Calculated properties

hydrogenated amorphous silicon carbide (SiC:H) with 42% H (modelled as Si40C44H60), reaction Si-CH3 + H2O → Si-OH + CH4 of one molecule with one Si-CH3 bond, at one 1.88 Å bond picked as typical, with the attacked Si bonded to 1 H and 3 C, and the leaving C to 3 H and 1 Si at angles of 109°, 111° and 115° to the bond, at the transition state by r²SCAN+rVV10 (remark: the glass is a bond-switching model) -> wavenumber of the imaginary mode with the remaining glass immobilised 1017 cm⁻¹, distance of the departing carbon atom from the attacked silicon atom 2.21 Å, distance of the molecule's oxygen atom from the attacked silicon atom 1.97 Å, distance between the O of the molecule and the transferred H 1.12 Å, d(C_leaving–H_transferred) 1.42 Å
low-density amorphous SiO₂, reaction Si-O + H2O → Si-OH + H-O of one molecule with one Si-O bond, at one 1.63 Å bond picked as typical, with the attacked Si bonded to 4 O, and the leaving O to 2 Si at an angle of 136° to the bond, at the transition state by r²SCAN+rVV10 (remark: the glass is a bond-switching model) -> wavenumber of the imaginary mode with the remaining glass immobilised 186 cm⁻¹, distance of the departing oxygen atom from the attacked silicon atom 1.94 Å, distance of the molecule's oxygen atom from the attacked silicon atom 1.77 Å, distance between the O of the molecule and the transferred H 1.39 Å, d(O_leaving–H_transferred) 1.07 Å
amorphous hydrogenated silicon carbonitride (a-SiCN:H) containing 39 at.% hydrogen (Si₃₆N₂₂C₂₈H₅₄ model), reaction Si-C + HF → Si-F + H-C of one molecule with one Si-C bond, at one 1.89 Å bond picked as typical, with the attacked Si bonded to 3 N and 1 C, and the leaving C to 2 H and 2 Si at angles of 107°, 110° and 115° to the bond, at the transition state by r²SCAN+rVV10 (remark: the glass is a bond-switching model) -> wavenumber of the imaginary mode with the remaining glass immobilised 526 cm⁻¹, distance of the departing carbon atom from the attacked silicon atom 2.38 Å, distance of the molecule's fluorine atom from the attacked silicon atom 2.16 Å, distance between the F of the molecule and the transferred H 1.31 Å, d(C_leaving–H_transferred) 1.23 Å
amorphous TiO₂ network, reaction Ti-O + NH3 → Ti-NH2 + H-O of one molecule with one Ti-O bond, at one 1.79 Å bond picked for a low product, with the attacked Ti bonded to 5 O, and the leaving O to 2 Ti at an angle of 138° to the bond, at the transition state by r²SCAN+rVV10 (remark: a learned potential made the glass; other bonds change too; the attacked bond doesn't fully break) -> wavenumber of the imaginary mode with the remaining glass immobilised 1227 cm⁻¹, distance of the departing oxygen atom from the attacked titanium atom 2.03 Å, distance of the molecule's nitrogen atom from the attacked titanium atom 1.94 Å, distance between the N of the molecule and the transferred H 1.42 Å, d(O_leaving–H_transferred) 1.16 Å
non-crystalline silicon oxycarbide containing 9 atom % C but no H (simulation cell Si₄₂C₁₀O₆₄), reaction Si-O + H2 → Si-H + H-O of one molecule with one Si-O bond, at one 1.7 Å bond picked for a low transition state, with the attacked Si bonded to 3 O and 1 C, and the leaving O to 2 Si at an angle of 125° to the bond, at the transition state by r²SCAN+rVV10 (remark: the glass is a bond-switching model) -> wavenumber of the imaginary mode with the remaining glass immobilised 1140 cm⁻¹, distance of the departing oxygen atom from the attacked silicon atom 2.00 Å, Si···H separation of the attacked centre and the guest molecule's attacking atom 1.73 Å, internuclear distance r between the attacking and transferred H atoms of the molecule 0.98 Å, d(O_leaving–H_transferred) 1.24 Å
amorphous Si₃₆O₇₅H₆ cell representing SiO₂ with one OH per six silicon atoms, reaction Si-OH + H2O → Si-OH + H2O of one molecule with one Si-OH bond, at one 1.62 Å bond picked for a low transition state, with the attacked Si bonded to 4 O, and the leaving O to 1 H and 1 Si at an angle of 114° to the bond, at the transition state by r²SCAN+rVV10 (remark: the glass is a bond-switching model; the highest of 2 saddles) -> wavenumber of the imaginary mode with the remaining glass immobilised 942 cm⁻¹, distance of the departing oxygen atom from the attacked silicon atom 1.76 Å, distance of the molecule's oxygen atom from the attacked silicon atom 1.86 Å, distance between the O of the molecule and the transferred H 1.27 Å, d(O_leaving–H_transferred) 1.15 Å
Si₃₀C₁₀O₅₅H₃₀ supercell representing OSG (SiCOH) with 1 terminal methyl per 3 Si, reaction Si-O + HF → Si-F + H-O of one molecule with one Si-O bond, at one 1.62 Å bond picked as typical, with the attacked Si bonded to 4 O, and the leaving O to 2 Si at an angle of 132° to the bond, at the transition state by r²SCAN+rVV10 (remark: the glass is a bond-switching model; the highest of 2 saddles) -> wavenumber of the imaginary mode with the remaining glass immobilised 354 cm⁻¹, distance of the departing oxygen atom from the attacked silicon atom 1.79 Å, distance of the molecule's fluorine atom from the attacked silicon atom 1.93 Å, distance between the F of the molecule and the transferred H 1.30 Å, d(O_leaving–H_transferred) 1.09 Å
amorphous SiBCN network in which 8% of the atoms are hydrogen (simulation cell Si₂₈B₂₄N₅₄C₈H₁₀), reaction B-N + NH3 → B-NH2 + H-N of one molecule with one B-N bond, at one 1.51 Å bond picked for a low product, with the attacked B bonded to 3 N, and the leaving N to 1 B and 2 Si at angles of 96° and 105° to the bond, at the transition state by r²SCAN+rVV10 (remark: the glass is a bond-switching model; other bonds change too; the search may have missed a lower form) -> wavenumber of the imaginary mode with the remaining glass immobilised 1332 cm⁻¹, distance of the departing nitrogen atom from the attacked boron atom 2.81 Å, distance of the molecule's nitrogen atom from the attacked boron atom 2.15 Å, distance between the N of the molecule and the transferred H 1.27 Å, d(N_leaving–H_transferred) 1.44 Å
a-Si:H with 10 at.% H (H₁₂Si₁₀₈ model), reaction Si-H + HF → Si-F + H2 of one molecule with one Si-H bond, at one 1.5 Å bond picked as typical, with the attacked Si bonded to H at 1.50, Si at 2.30, Si at 2.30 and Si at 2.36 Å, and the leaving H to 1 Si, at the transition state by r²SCAN+rVV10 (remark: a learned potential made the glass) -> wavenumber of the imaginary mode with the remaining glass immobilised 914 cm⁻¹, distance of the departing hydrogen atom from the attacked silicon atom 1.74 Å, distance of the molecule's fluorine atom from the attacked silicon atom 2.11 Å, distance between the F of the molecule and the transferred H 1.24 Å, interatomic distance from the departing H to the transferring H 0.94 Å
amorphous Si4O5N2, reaction Si-O + HF → Si-F + H-O of one molecule with one Si-O bond, at one 1.61 Å bond picked as typical, with the attacked Si bonded to 2 O and 2 N, and the leaving O to 2 Si at an angle of 167° to the bond, at the transition state by r²SCAN+rVV10 (remark: a learned potential made the glass; other bonds change too; a higher saddle may lie on the way) -> wavenumber of the imaginary mode with the remaining glass immobilised 396 cm⁻¹, distance of the departing oxygen atom from the attacked silicon atom 1.81 Å, distance of the molecule's fluorine atom from the attacked silicon atom 1.67 Å, distance between the F of the molecule and the transferred H 3.22 Å, d(O_leaving–H_transferred) 1.62 Å
amorphous Si₂N₂O network, reaction Si-N + H2O → Si-OH + H-N of one molecule with one Si-N bond, at one 1.75 Å bond picked as typical, with the attacked Si bonded to 4 N, and the leaving N to 3 Si at angles of 90° and 151° to the bond, at the transition state by r²SCAN+rVV10 (remark: a learned potential made the glass) -> wavenumber of the imaginary mode with the remaining glass immobilised 691 cm⁻¹, distance of the departing nitrogen atom from the attacked silicon atom 2.74 Å, distance of the molecule's oxygen atom from the attacked silicon atom 1.72 Å, distance between the O of the molecule and the transferred H 1.00 Å, d(N_leaving–H_transferred) 1.71 Å
amorphous SiOCN network in which 11% of the atoms are hydrogen (simulation cell Si₄₀O₄₀N₁₈C₁₀H₁₄), reaction Si-C + HF → Si-F + H-C of one molecule with one Si-C bond, at one 1.86 Å bond picked as typical, with the attacked Si bonded to 2 O, 1 N and 1 C, and the leaving C to 2 H and 2 Si at angles of 109°, 110° and 112° to the bond, at the transition state by r²SCAN+rVV10 (remark: the glass is a bond-switching model) -> wavenumber of the imaginary mode with the remaining glass immobilised 651 cm⁻¹, distance of the departing carbon atom from the attacked silicon atom 2.07 Å, distance of the molecule's fluorine atom from the attacked silicon atom 1.93 Å, distance between the F of the molecule and the transferred H 1.21 Å, d(C_leaving–H_transferred) 1.30 Å
phosphosilicate glass with one P to eight Si (modelled as Si32P4O74), reaction P-O + H2O → P-OH + H-O of one molecule with one P-O bond, at one 1.54 Å bond picked as typical, with the attacked P bonded to 4 O, and the leaving O to 1 P and 1 Si at an angle of 157° to the bond, at the transition state by r²SCAN+rVV10 (remark: the glass is a bond-switching model; the highest of 2 saddles; the H passes by way of another atom; a higher saddle may lie on the way) -> wavenumber of the imaginary mode with the remaining glass immobilised 921 cm⁻¹, distance of the departing oxygen atom from the attacked phosphorus atom 2.12 Å, distance of the molecule's oxygen atom from the attacked phosphorus atom 1.57 Å, distance between the O of the molecule and the transferred H 2.81 Å, d(O_leaving–H_transferred) 1.26 Å
borophosphosilicate glass with a 3:2:14 molar ratio of boron to phosphorus to silicon (model composition Si₂₈B₆P₄O₇₅), reaction P=O + HF → P(F)-OH of one molecule with one P=O bond, at one 1.46 Å bond picked for a low transition state and for a low product, with the attacked P bonded to 4 O, and the double bond's O to 1 P, at the transition state by r²SCAN+rVV10 (remark: the glass is a bond-switching model; other bonds change too; the highest of 2 saddles) -> wavenumber of the imaginary mode with the remaining glass immobilised 251 cm⁻¹, distance from the attacked P to the double bond's O 1.51 Å, distance of the molecule's fluorine atom from the attacked phosphorus atom 2.64 Å, distance between the F of the molecule and the transferred H 1.20 Å, distance from the double bond's O to the transferred H 1.19 Å
Si₄₄N₆₂H₂₆ model of a-SiN:H with 20% hydrogen content, reaction Si-H + H2 → Si-H + H2 of one molecule with one Si-H bond, at one 1.48 Å bond picked as typical, with the attacked Si bonded to 1 H and 3 N, and the leaving H to 1 Si, at the transition state by r²SCAN+rVV10 (remark: the glass is a bond-switching model; other bonds change too) -> wavenumber of the imaginary mode with the remaining glass immobilised 1217 cm⁻¹, distance of the departing hydrogen atom from the attacked silicon atom 1.72 Å, Si···H separation of the attacked centre and the guest molecule's attacking atom 1.67 Å, internuclear distance r between the attacking and transferred H atoms of the molecule 1.13 Å, interatomic distance from the departing H to the transferring H 0.99 Å
amorphous HfSiO₄ network, reaction Si-O + H2 → Si-H + H-O of one molecule with one Si-O bond, at one 1.62 Å bond picked as typical, with the attacked Si bonded to 4 O, and the leaving O to 2 Si at an angle of 133° to the bond, at the transition state by r²SCAN+rVV10 (remark: a learned potential made the glass) -> wavenumber of the imaginary mode with the remaining glass immobilised 1021 cm⁻¹, distance of the departing oxygen atom from the attacked silicon atom 1.91 Å, Si···H separation of the attacked centre and the guest molecule's attacking atom 1.65 Å, internuclear distance r between the attacking and transferred H atoms of the molecule 1.06 Å, d(O_leaving–H_transferred) 1.18 Å
amorphous Al₂O₃ network, reaction Al-O + H2S → Al-SH + H-O of one molecule with one Al-O bond, at one 1.88 Å bond picked for a low transition state and for a low product, with the attacked Al bonded to 5 O, and the leaving O to 3 Al at angles of 94° and 131° to the bond, at the transition state by r²SCAN+rVV10 (remark: a learned potential made the glass; other bonds change too; the attacked bond doesn't fully break; a higher saddle may lie on the way) -> wavenumber of the imaginary mode with the remaining glass immobilised 552 cm⁻¹, distance of the departing oxygen atom from the attacked aluminum atom 2.07 Å, distance of the molecule's sulfur atom from the attacked aluminum atom 2.72 Å, distance between the S of the molecule and the transferred H 1.56 Å, d(O_leaving–H_transferred) 1.30 Å
organosilicate glass (SiCOH) with two methyl groups to three Si (modelled as Si27C18O45H54), reaction Si-CH3 + HBr → Si-Br + CH4 of one molecule with one Si-CH3 bond, at one 1.83 Å bond picked for a low transition state, with the attacked Si bonded to 3 O and 1 C, and the leaving C to 3 H and 1 Si at angles of 110°, 110° and 113° to the bond, at the transition state by r²SCAN+rVV10 (remark: the glass is a bond-switching model) -> wavenumber of the imaginary mode with the remaining glass immobilised 157 cm⁻¹, distance of the departing carbon atom from the attacked silicon atom 2.28 Å, distance of the molecule's bromine atom from the attacked silicon atom 2.91 Å, distance between the Br of the molecule and the transferred H 2.23 Å, d(C_leaving–H_transferred) 1.16 Å
amorphous CaMgSi₂O₆ network, reaction Si-O + H2O → Si-OH + H-O of one molecule with one Si-O bond, at one 1.68 Å bond picked as typical, with the attacked Si bonded to 4 O, and the leaving O to 2 Si and 1 Ca at angles of 89° and 124° to the bond, at the transition state by r²SCAN+rVV10 (remark: a learned potential made the glass; other bonds change too) -> wavenumber of the imaginary mode with the remaining glass immobilised 525 cm⁻¹, distance of the departing oxygen atom from the attacked silicon atom 1.90 Å, distance of the molecule's oxygen atom from the attacked silicon atom 1.94 Å, distance between the O of the molecule and the transferred H 1.32 Å, d(O_leaving–H_transferred) 1.13 Å
amorphous hydrogenated silicon carbonitride (a-SiCN:H) containing 21 at.% hydrogen (Si₄₆N₃₂C₂₆H₂₈ model), reaction Si-C + H2O → Si-OH + H-C of one molecule with one Si-C bond, at one 1.92 Å bond picked for a low transition state, with the attacked Si bonded to 1 H, 1 N and 2 C, and the leaving C to 1 H and 3 Si at angles of 97°, 112° and 133° to the bond, at the transition state by r²SCAN+rVV10 (remark: the glass is a bond-switching model; other bonds change too) -> wavenumber of the imaginary mode with the remaining glass immobilised 11 cm⁻¹, distance of the departing carbon atom from the attacked silicon atom 2.69 Å, distance of the molecule's oxygen atom from the attacked silicon atom 1.67 Å, distance between the O of the molecule and the transferred H 0.99 Å, d(C_leaving–H_transferred) 1.89 Å
bridged organosilica glass (SiCOH) with 25% CH₂ and 75% O bridges (simulated as Si₃₂C₁₆O₄₈H₃₂), reaction Si-C + H2 → Si-H + H-C of one molecule with one Si-C bond, at one 1.87 Å bond picked for a low product, with the attacked Si bonded to 2 O and 2 C, and the leaving C to 2 H and 2 Si at angles of 107°, 111° and 116° to the bond, at the transition state by r²SCAN+rVV10 (remark: the glass is a bond-switching model; other bonds change too) -> wavenumber of the imaginary mode with the remaining glass immobilised 1100 cm⁻¹, distance of the departing carbon atom from the attacked silicon atom 2.25 Å, Si···H separation of the attacked centre and the guest molecule's attacking atom 1.69 Å, internuclear distance r between the attacking and transferred H atoms of the molecule 1.15 Å, d(C_leaving–H_transferred) 1.33 Å
amorphous Si₃N₄ network, reaction Si-N + H2S → Si-SH + H-N of one molecule with one Si-N bond, at one 1.81 Å bond picked as typical, with the attacked Si bonded to 4 N, and the leaving N to 3 Si at angles of 114° and 125° to the bond, at the transition state by r²SCAN+rVV10 (remark: a learned potential made the glass; other bonds change too; the highest of 2 saddles; a higher saddle may lie on the way) -> wavenumber of the imaginary mode with the remaining glass immobilised 207 cm⁻¹, distance of the departing nitrogen atom from the attacked silicon atom 2.69 Å, distance of the molecule's sulfur atom from the attacked silicon atom 3.85 Å, distance between the S of the molecule and the transferred H 2.19 Å, d(N_leaving–H_transferred) 1.04 Å
a-SiOₓ (x = 1.5, Si₄₄O₆₆ model), reaction Si-O + HF → Si-F + H-O of one molecule with one Si-O bond, at one 1.64 Å bond picked as typical, with the attacked Si bonded to 4 O, and the leaving O to 2 Si at an angle of 124° to the bond, at the transition state by r²SCAN+rVV10 (remark: the glass is a bond-switching model; the highest of 2 saddles) -> wavenumber of the imaginary mode with the remaining glass immobilised 720 cm⁻¹, distance of the departing oxygen atom from the attacked silicon atom 1.78 Å, distance of the molecule's fluorine atom from the attacked silicon atom 1.98 Å, distance between the F of the molecule and the transferred H 1.23 Å, d(O_leaving–H_transferred) 1.17 Å
amorphous Hf₂Si₂O₅N₂ network, reaction Hf-N + NH3 → Hf-NH2 + H-N of one molecule with one Hf-N bond, at one 2.38 Å bond picked as typical, with the attacked Hf bonded to 4 O and 2 N, and the leaving N to 2 Si and 2 Hf at angles of 94°, 96° and 141° to the bond, at the transition state by r²SCAN+rVV10 (remark: a learned potential made the glass; other bonds change too; the highest of 2 saddles) -> wavenumber of the imaginary mode with the remaining glass immobilised 624 cm⁻¹, distance of the departing nitrogen atom from the attacked hafnium atom 3.42 Å, distance of the molecule's nitrogen atom from the attacked hafnium atom 2.27 Å, distance between the N of the molecule and the transferred H 2.12 Å, d(N_leaving–H_transferred) 1.02 Å